DFT results

compound	functional	result
P-62m TaN(10-11) on Fd-3m YIr2(100)	r2SCAN+rVV10	work of separation W_sep 3.75 J/m²; shortest film–substrate distance 2.18 Å; Φ(TaN) − Φ(YIr2) 0.26 eV
Zr3Au on a SiGe (110) substrate	r2SCAN meta-GGA	interface energy E_int -0.93 J/m²